Calculated properties

BeS5Zn4 (I-4m2, tetragonal) | r²SCAN+rVV10 | elongation of the equilibrium morphology: 1 | flatness of the Wulff construction: 1.01 | percentage of total facet area from the dominant form in the equilibrium morphology: 69 % | weighted surface energy of the Wulff shape: 0.68 J m-2 | ΔE_f (5 nm particle): -0.901 eV/atom | ECS sphericity: 0.90